isolated neutral Pd–Sb atom pair, lowest electronic state found, the interaction energy over the bare nuclei's repulsion by scalar-relativistic r2SCAN (remark: not checked against measurements) -> screening function (2.4 Å apart) -0.000149
isolated neutral S–La atom pair, lowest electronic state found, the interaction energy over the bare nuclei's repulsion by scalar-relativistic r2SCAN (remark: not checked against measurements; r2SCAN's free La atom has a configuration that isn't the lowest in CCSD(T)) -> screening function (1.6 Å apart) 0.00118, screening function (1.8 Å apart) 2.14e-05, screening function (2 Å apart) -0.000632, screening function (2.2 Å apart) -0.000970
an isolated pair of neutral Cu and Sr atoms, lowest electronic state found, the interaction energy over the bare nuclei's repulsion by scalar-relativistic r2SCAN (remark: not checked against measurements) -> screening function (2 Å apart) 4.07e-05, screening function (2.2 Å apart) -0.000118, screening function (2.4 Å apart) -0.000218
an isolated pair of neutral Sb and Cs atoms, lowest electronic state found, the interaction energy over the bare nuclei's repulsion by scalar-relativistic r2SCAN (remark: not checked against measurements) -> screening function (2.4 Å apart) 9.26e-05, screening function (2.6 Å apart) 3.16e-05, screening function (2.8 Å apart) -3.02e-05, screening function (3 Å apart) -6.75e-05
an isolated pair of neutral Te and Pt atoms, lowest electronic state found, the interaction energy over the bare nuclei's repulsion by scalar-relativistic r2SCAN (remark: not checked against measurements; lacks spin-orbit coupling, which matters here) -> screening function (2 Å apart) -6.07e-05, screening function (2.2 Å apart) -0.000139
isolated neutral O–Sr atom pair, lowest electronic state found, the interaction energy over the bare nuclei's repulsion by scalar-relativistic r2SCAN (remark: not checked against measurements) -> screening function (0.45 Å apart) 0.0892, screening function (0.5 Å apart) 0.0738, screening function (0.6 Å apart) 0.0516, screening function (0.7 Å apart) 0.0354, screening function (0.8 Å apart) 0.0234, screening function (0.9 Å apart) 0.0151
isolated neutral Si–Ge atom pair, lowest electronic state found, the interaction energy over the bare nuclei's repulsion by scalar-relativistic r2SCAN (remark: not checked against measurements) -> screening function (1.1 Å apart) 0.00742, screening function (1.2 Å apart) 0.00527, screening function (1.3 Å apart) 0.00363, screening function (1.4 Å apart) 0.00236, screening function (1.5 Å apart) 0.00139, screening function (1.6 Å apart) 0.000659
isolated neutral Rb–Zr atom pair, lowest electronic state found, the interaction energy over the bare nuclei's repulsion by scalar-relativistic r2SCAN (remark: not checked against measurements) -> screening function (0.7 Å apart) 0.0241, screening function (0.8 Å apart) 0.0174, screening function (0.9 Å apart) 0.0128, screening function (1 Å apart) 0.00951
isolated neutral Ca–V atom pair, lowest electronic state found, the interaction energy over the bare nuclei's repulsion by scalar-relativistic r2SCAN (remark: not checked against measurements; r2SCAN's free V atom has a configuration that isn't the lowest in CCSD(T)) -> screening function (2.4 Å apart) -0.000256
an isolated pair of neutral Co and Xe atoms, lowest electronic state found, the interaction energy over the bare nuclei's repulsion by scalar-relativistic r2SCAN (remark: not checked against measurements; r2SCAN's free Co atom has a configuration that isn't the lowest in CCSD(T)) -> screening function (2.8 Å apart) -7.45e-06
isolated neutral B–Ne atom pair, lowest electronic state found, the interaction energy over the bare nuclei's repulsion by scalar-relativistic r2SCAN (remark: not checked against measurements) -> screening function (0.6 Å apart) 0.0729, screening function (0.7 Å apart) 0.0473, screening function (0.8 Å apart) 0.0309, screening function (0.9 Å apart) 0.0205, screening function (1 Å apart) 0.0141, screening function (1.1 Å apart) 0.0101
an isolated pair of neutral He and Lu atoms, lowest electronic state found, the interaction energy over the bare nuclei's repulsion by scalar-relativistic r2SCAN (remark: not checked against measurements) -> screening function (0.35 Å apart) 0.111, screening function (0.4 Å apart) 0.0896, screening function (0.45 Å apart) 0.0727, screening function (0.5 Å apart) 0.0593, screening function (0.6 Å apart) 0.0401, screening function (0.7 Å apart) 0.0281
isolated neutral Cr–Hg atom pair, lowest electronic state found, the interaction energy over the bare nuclei's repulsion by scalar-relativistic r2SCAN (remark: not checked against measurements) -> screening function (0.3 Å apart) 0.115, screening function (0.35 Å apart) 0.0893, screening function (0.4 Å apart) 0.0695, screening function (0.45 Å apart) 0.0551, screening function (0.5 Å apart) 0.0443, screening function (0.6 Å apart) 0.0292
isolated neutral I–Ta atom pair, lowest electronic state found, the interaction energy over the bare nuclei's repulsion by scalar-relativistic r2SCAN (remark: not checked against measurements) -> screening function (0.9 Å apart) 0.00761, screening function (1 Å apart) 0.00543
La + La system (two neutral atoms in free space), lowest electronic state found, the interaction energy over the bare nuclei's repulsion by scalar-relativistic r2SCAN (remark: not checked against measurements) -> screening function (0.8 Å apart) 0.0133, screening function (0.9 Å apart) 0.00949, screening function (1 Å apart) 0.00697, screening function (1.1 Å apart) 0.00525
isolated neutral Si–As atom pair, lowest electronic state found, the interaction energy over the bare nuclei's repulsion by scalar-relativistic r2SCAN (remark: not checked against measurements) -> screening function (1.1 Å apart) 0.00810, screening function (1.2 Å apart) 0.00575, screening function (1.3 Å apart) 0.00389, screening function (1.4 Å apart) 0.00243, screening function (1.5 Å apart) 0.00130, screening function (1.6 Å apart) 0.000461
B + B system (two neutral atoms in free space), lowest electronic state found, the interaction energy over the bare nuclei's repulsion by scalar-relativistic r2SCAN (remark: not checked against measurements) -> screening function (0.05 Å apart) 0.744, screening function (0.07 Å apart) 0.672, screening function (0.1 Å apart) 0.585, screening function (0.125 Å apart) 0.526, screening function (0.15 Å apart) 0.474, screening function (0.2 Å apart) 0.384
isolated neutral Ge–Br atom pair, lowest electronic state found, the interaction energy over the bare nuclei's repulsion by scalar-relativistic r2SCAN (remark: not checked against measurements) -> screening function (0.6 Å apart) 0.0377, screening function (0.7 Å apart) 0.0246, screening function (0.8 Å apart) 0.0162, screening function (0.9 Å apart) 0.0110, screening function (1 Å apart) 0.00774, screening function (1.1 Å apart) 0.00551
isolated neutral Zn–La atom pair, lowest electronic state found, the interaction energy over the bare nuclei's repulsion by scalar-relativistic r2SCAN (remark: not checked against measurements; r2SCAN's free La atom has a configuration that isn't the lowest in CCSD(T)) -> screening function (1 Å apart) 0.00691, screening function (1.1 Å apart) 0.00489, screening function (1.2 Å apart) 0.00353, screening function (1.3 Å apart) 0.00257, screening function (1.4 Å apart) 0.00187, screening function (1.5 Å apart) 0.00136
an isolated pair of neutral F and Ne atoms, lowest electronic state found, the interaction energy over the bare nuclei's repulsion by scalar-relativistic r2SCAN (remark: not checked against measurements) -> screening function (1.3 Å apart) 0.00577, screening function (1.4 Å apart) 0.00375, screening function (1.5 Å apart) 0.00240, screening function (1.6 Å apart) 0.00151, screening function (1.8 Å apart) 0.000556, screening function (2 Å apart) 0.000167
isolated neutral Cs–Hg atom pair, lowest electronic state found, the interaction energy over the bare nuclei's repulsion by scalar-relativistic r2SCAN (remark: not checked against measurements) -> screening function (1.5 Å apart) 0.00115, screening function (1.6 Å apart) 0.000854, screening function (1.8 Å apart) 0.000481, screening function (2 Å apart) 0.000280, screening function (2.2 Å apart) 0.000167, screening function (2.4 Å apart) 0.000102
isolated neutral Ru–Lu atom pair, lowest electronic state found, the interaction energy over the bare nuclei's repulsion by scalar-relativistic r2SCAN (remark: not checked against measurements) -> screening function (1.4 Å apart) 0.000706, screening function (1.5 Å apart) 0.000379, screening function (1.6 Å apart) 0.000163, screening function (1.8 Å apart) -5.61e-05, screening function (2 Å apart) -0.000156
isolated neutral Rb–Xe atom pair, lowest electronic state found, the interaction energy over the bare nuclei's repulsion by scalar-relativistic r2SCAN (remark: not checked against measurements) -> screening function (1.3 Å apart) 0.00432, screening function (1.4 Å apart) 0.00342, screening function (1.5 Å apart) 0.00272, screening function (1.6 Å apart) 0.00216, screening function (1.8 Å apart) 0.00136, screening function (2 Å apart) 0.000843
an isolated pair of neutral Na and Fe atoms, lowest electronic state found, the interaction energy over the bare nuclei's repulsion by scalar-relativistic r2SCAN (remark: not checked against measurements) -> screening function (0.45 Å apart) 0.0859, screening function (0.5 Å apart) 0.0692, screening function (0.6 Å apart) 0.0470, screening function (0.7 Å apart) 0.0338, screening function (0.8 Å apart) 0.0248, screening function (0.9 Å apart) 0.0178
isolated neutral Ar–Pt atom pair, lowest electronic state found, the interaction energy over the bare nuclei's repulsion by scalar-relativistic r2SCAN (remark: not checked against measurements; lacks spin-orbit coupling, which matters here) -> screening function (1.6 Å apart) 0.000661, screening function (1.8 Å apart) 0.000239, screening function (2 Å apart) 7.22e-05, screening function (2.2 Å apart) 2.74e-05, screening function (2.4 Å apart) 2.97e-05, screening function (2.6 Å apart) 7.08e-06
isolated neutral Ca–Ta atom pair, lowest electronic state found, the interaction energy over the bare nuclei's repulsion by scalar-relativistic r2SCAN (remark: not checked against measurements) -> screening function (0.3 Å apart) 0.119, screening function (0.35 Å apart) 0.0925, screening function (0.4 Å apart) 0.0726, screening function (0.45 Å apart) 0.0570, screening function (0.5 Å apart) 0.0453, screening function (0.6 Å apart) 0.0299
isolated neutral S–W atom pair, lowest electronic state found, the interaction energy over the bare nuclei's repulsion by scalar-relativistic r2SCAN (remark: not checked against measurements) -> screening function (0.6 Å apart) 0.0314, screening function (0.7 Å apart) 0.0216, screening function (0.8 Å apart) 0.0152
an isolated pair of neutral S and Hg atoms, lowest electronic state found, the interaction energy over the bare nuclei's repulsion by scalar-relativistic r2SCAN (remark: not checked against measurements) -> screening function (0.7 Å apart) 0.0233, screening function (0.8 Å apart) 0.0161, screening function (0.9 Å apart) 0.0110, screening function (1 Å apart) 0.00761, screening function (1.1 Å apart) 0.00531, screening function (1.2 Å apart) 0.00372
an isolated pair of neutral Sr and La atoms, lowest electronic state found, the interaction energy over the bare nuclei's repulsion by scalar-relativistic r2SCAN (remark: not checked against measurements; r2SCAN's free La atom has a configuration that isn't the lowest in CCSD(T)) -> screening function (1.1 Å apart) 0.00642, screening function (1.2 Å apart) 0.00485, screening function (1.3 Å apart) 0.00365, screening function (1.4 Å apart) 0.00272, screening function (1.5 Å apart) 0.00204, screening function (1.6 Å apart) 0.00153
H + H system (two neutral atoms in free space), lowest electronic state found, the interaction energy over the bare nuclei's repulsion by scalar-relativistic r2SCAN (remark: not checked against measurements) -> screening function (0.25 Å apart) 0.268, screening function (0.3 Å apart) 0.171, screening function (0.35 Å apart) 0.0876, screening function (0.4 Å apart) 0.0163, screening function (0.45 Å apart) -0.0442, screening function (0.5 Å apart) -0.0953
isolated neutral He–Sb atom pair, lowest electronic state found, the interaction energy over the bare nuclei's repulsion by scalar-relativistic r2SCAN (remark: not checked against measurements) -> screening function (0.1 Å apart) 0.466, screening function (0.125 Å apart) 0.403, screening function (0.15 Å apart) 0.352, screening function (0.2 Å apart) 0.280, screening function (0.25 Å apart) 0.227, screening function (0.3 Å apart) 0.182
isolated neutral Cd–Sn atom pair, lowest electronic state found, the interaction energy over the bare nuclei's repulsion by scalar-relativistic r2SCAN (remark: not checked against measurements) -> screening function (0.35 Å apart) 0.0917, screening function (0.4 Å apart) 0.0726, screening function (0.45 Å apart) 0.0592, screening function (0.5 Å apart) 0.0491, screening function (0.6 Å apart) 0.0335, screening function (0.7 Å apart) 0.0225